{"formula": "3C-silicon carbide", "case": "silicon-site calcium (Ca_Si), net charge: -1, unpaired electrons: 1", "xc": "DFT-HSE06", "remark": "from a small supercell, whose images affect the defect strongly", "distance between Ca and its nearest C neighbour [Å]": 2.20, "bond-stretching force constant k between Ca and its nearest C neighbor [eV/Å²]": 8.9, "Ca–C distance (2nd to 4th nearest C atoms) [Å]": 2.21, "radial force constant kr between Ca and each of the 2nd to 4th closest neighbouring C atoms [eV/Å²]": 9.9}